Calculated properties

[ωB97M-V without VV10//ωB97X-D3(BJ)] gaseous WCp(NO), name: (cyclopentadienyl)(nitrosyl)tungsten (remark: not checked against measurements; a ground state's spin is unsure; spin-contaminated): mean static electronic polarisability = 18.3 Å3
[ωB97M-V without VV10//ωB97X-D3(BJ)] gaseous W(O)Me, name: methyloxotungsten (remark: not checked against measurements): mean static electronic polarisability = 9.52 Å3
[ωB97M-V without VV10//ωB97X-D3(BJ)] gaseous TaCl3(OEt), name: trichloro(ethoxo)tantalum (remark: not checked against measurements): mean static electronic polarisability = 17.2 Å3
[ωB97M-V without VV10//ωB97X-D3(BJ)] gaseous Se(SiH3)Cl, name: chloro(silyl)selenium (remark: not checked against measurements): mean static electronic polarisability = 10.6 Å3
[ωB97M-V without VV10//ωB97X-D3(BJ)] gaseous MnBr3, name: manganese tribromide (remark: not checked against measurements): mean static electronic polarisability = 16.6 Å3
[ωB97M-V without VV10//ωB97X-D3(BJ)] gaseous MoOI2, name: diiodooxomolybdenum (remark: not checked against measurements): mean static electronic polarisability = 17.1 Å3
[ωB97M-V without VV10//ωB97X-D3(BJ)] gaseous GaHMeCl, name: chlorohydrido(methyl)gallium (remark: not checked against measurements): mean static electronic polarisability = 8.40 Å3
[ωB97M-V without VV10//ωB97X-D3(BJ)] gaseous Hf(SiH3)(OMe)3, name: trimethoxo(silyl)hafnium (remark: not checked against measurements): mean static electronic polarisability = 19.4 Å3
[ωB97M-V without VV10//ωB97X-D3(BJ)] gaseous Ag(dmae), name: (2-dimethylaminoethoxo)silver (remark: not checked against measurements): mean static electronic polarisability = 13.3 Å3
[ωB97M-V without VV10//ωB97X-D3(BJ)] gaseous TiF2(OH), name: difluoro(hydroxo)titanium (remark: not checked against measurements): mean static electronic polarisability = 5.50 Å3
[ωB97M-V without VV10//ωB97X-D3(BJ)] gaseous SiEt3, name: triethylsilicon (remark: not checked against measurements): mean static electronic polarisability = 16.1 Å3
[ωB97M-V without VV10//ωB97X-D3(BJ)] gaseous SiMe3F, name: fluorotrimethylsilane (remark: not checked against measurements): mean static electronic polarisability = 9.45 Å3